Simulation summary

HgTl, (110) film, about 11 Å thick, with Li for the outermost Hg
functional: WC
remark: doubtful
density of electronic states g(E) within roughly 0.2 eV on either side of the Fermi level: 0.414 states/eV per atom